Computed values

Crystal; Space group; Case; Functional; Remark; Result
hydroxylated α-quartz SiO2(0001) with 9.7 geminal silanols per nm²; -; etch step (*O)2SiF2 + HCOOH(g) → (*O)SiF2(OCHO) + *OH (HCOOH breaking the Si-O back bond), 1.44 nm^2 surface supercell; transition-state theory on rev-vdW-DF2//r2SCAN+rVV10; r2SCAN+rVV10 missed its lab check on barriers; "log10(rate/s⁻¹) per free site, from the gas at 1 Torr and 25 °C -21.0; log10(rate/s⁻¹) per free site, from the gas at 1 Torr and 250 °C -12.2; log10(rate/s⁻¹) per free site, from the gas at 1 Torr and 600 °C -7.5; log10 k (k in s⁻¹) at 25 °C, starting from the adsorbed state -19.8; log10 k (k in s⁻¹) at 250 °C, starting from the adsorbed state -6.5; log10 k (k in s⁻¹) at 600 °C, starting from the adsorbed state 0.6"
In-Zn-O in the amorphous phase (In:Zn at. ratio 5:1); -; "O atom (bonded to 3 In and 1 Zn; 3.10 Å from the defect) at interstitial H (charge -1; as H on metal; nearest metals Zn at 1.6 Å, In at 1.9 Å, In at 2.9 Å, Zn at 3.1 Å and In at 3.5 Å)"; r²SCAN; "not checked against measurements; a learned potential made the glass; usually not the lowest form at this charge; without the cell's charged background, about 0.2 eV higher per unit of positive charge; with the core hole its sign may differ"; "O 1s BE shift (initial state only) vs. mean O BE of the defect-free film 0.35 eV; initial-state chemical shift of the O 1s XPS binding energy from the same atom's defect-free value 0.24 eV"
3C-SiC; F-43m; Zn on C's site, charge +4, Zn relaxed off the site, like an interstitial beside a vacancy, no free-carrier scattering, 1e20 defects/cm³; PBEsol (partly with r2SCAN force constants) + T-matrix and Boltzmann transport; "the same calculation in r2SCAN missed its lab check on dopants that give free carriers; from a small supercell, whose images affect the defect strongly"; "average phonon-defect relaxation rate 1/τ at 2 THz, mass mismatch only 0.31 ns⁻¹; average phonon-defect relaxation rate 1/τ at 3 THz, mass mismatch only 2.1 ns⁻¹; average phonon-defect relaxation rate 1/τ at 4 THz, mass mismatch only 9.9 ns⁻¹; average phonon-defect relaxation rate 1/τ at 6 THz, mass mismatch only 150 ns⁻¹; average phonon-defect relaxation rate 1/τ at 8 THz, mass mismatch only 95 ns⁻¹; average phonon-defect relaxation rate 1/τ at 12 THz, mass mismatch only 59 ns⁻¹"
orthorhombic copper(II) selenide; -; r2SCAN-relaxed structure, a < b < c; LAK + Boltzmann transport with a constant mean free path; "the same calculation in r2SCAN missed its lab check; a component's sign depends on the scattering that is assumed; so anisotropic that a polycrystal's value can lie far from the mean"; "295 K ordinary Hall coeff. (low field, B along a, − for electrons, + for holes) 1.83 ×10⁻¹⁰ m³/C; ordinary R_H (B ∥ b, B → 0, 295 K) 7.46 ×10⁻¹⁰ m³/C; ordinary Hall coefficient R_0 in the low-field limit (T = 295 K, H ∥ c, negative for electrons) 7.68 ×10⁻¹⁰ m³/C; low-field ordinary Hall constant at 295 K, averaged over field directions (positive if hole-like) 5.66 ×10⁻¹⁰ m³/C"
pristine monoclinic HfO2(-111); -; etch step PF3(g) → F (on 1 Hf) + PF2 (on 2 Hf and 1 O) (PF3 breaking its P-F bond), 1.31 nm^2 surface supercell; HSE06-D3(BJ)//r2SCAN+rVV10; not checked against measurements; reaction energy from the separated reactants to the product -1.41 eV
GaS monolayer on a polar α-In2Se3 monolayer; -; 2×2 GaS on the tetrahedral side of a √3×√3 polar layer strained to match, 30° twist, P toward GaS; HSE06 on r2SCAN+rVV10 geometries; not checked against measurements; "CBO (GaS CBM minus polar-layer CBM) 0.669 eV; conduction-band minimum (CBM) energy of GaS, with the vacuum level below the polar layer set to zero -4.939 eV"
bixbyite In2O3; Ia-3; Mn on In's site, on the 24d site with 6 O neighbours at a mean 2.19 Å, in the growth that favours it most, with chemical potentials relative to the elements of -2.98 eV for Mn and -2.22 eV for In; r2SCAN with HSE06 band edges; "a lower state may be missing; the defect may not keep this charge in a larger cell; an unsure finite-size correction; not checked against measurements"; E_f(q = +4, E_F = E_VBM) -1.41 eV
Ni(CH2CHCH2)Cp adsorbed on Ni-terminated δ-Ni2Si(100) (axes b < a < c); -; -; detailed balance with unit sticking on optB88-vdW//rev-vdW-DF2; the same calculation in rev-vdW-DF2 missed its lab check on binding energies; "log10(k_d/s⁻¹) for desorption at 200 °C -14.1; log10(k_d/s⁻¹) for desorption at 300 °C -8.4; log10(k_d/s⁻¹) for desorption at 400 °C -4.4"